Simulation summary

Nb6VW (Amm2)
functional: r2SCAN meta-GGA
absolute local spin moment on V including SOC: 1.60 Bohr magnetons

Co5Ni (C2/m)
functional: r2SCAN meta-GGA
electronic DOS at the Fermi energy: 0.86 per eV per atom